Simulation summary

[HSE06+D3] Au2As2SeS [Pc] (remark: doubtful: the cell and its end members may not have kept one structure): energy of mixing ΔE_mix (reference states: AuAsS and AuAsSe, both in space group Pca21) = 0.716 meV per atom